Computed values

| formula | system | method | remark | net W GPC at 300 °C [atoms/nm²] | net W GPC at 400 °C [atoms/nm²] |
|---|---|---|---|---|---|
| thermal ALD of tungsten films on W(110) from WCl$_{5}$, with SiH$_{4}$ as the second reactant | doses: 10 Pa for 2 s then 100 Pa for 10 s, with 5 s purges | a mean-field microkinetic model on optB88-vdW//rev-vdW-DF2 (worse than guessing on published processes) | this model missed its lab check; some by-products' volatility is assumed; self-limited growth | 1.9 | 5.0 |